DFT results

compound, space group, functional, volume [Å³ per atom]
Sc3GaO6, R-3, r2SCAN, 11.4